| Crystal | Symmetry | Case | Method | Atomic magnetic moment of tin [μ_B] |
|---|---|---|---|---|
| cobalt metal | Fm3̄m, No. 225 | foreign Sn atom on the (111) crystal face, Sn dopant occupying a surface Co lattice site at the step foot, one dopant per 7.3 Å step length, non-reconstructed (332) vicinal slab, 11.3 Å terraces, close-packed B-step with a triangular microfacet | RPBE on rescaled PBEsol geometries | 0.1 |